{"formula": "monoclinic Ga2O3", "case": "N-S pair (N_O–S_O), energetically preferred configuration in each charge state", "xc": "DFT-HSE06", "remark": "not checked against measurements", "change in formation energy at a hydrostatic volume change of -1.5% (charge +1, Fermi level at the valence band top) [meV]": 212, "change in formation energy at a hydrostatic volume change of +1.5% (charge +1, Fermi level at the valence band top) [meV]": -209, "change in formation energy at -2% biaxial strain in the (001) plane (charge +1, Fermi level at the valence band top) [meV]": 634, "change in formation energy at +2% biaxial strain in the (001) plane (charge +1, Fermi level at the valence band top) [meV]": -548, "change in formation energy at -1% strain under uniaxial stress along [100] (charge +1, Fermi level at the valence band top) [meV]": 110, "change in formation energy at +1% strain under uniaxial stress along [100] (charge +1, Fermi level at the valence band top) [meV]": -105}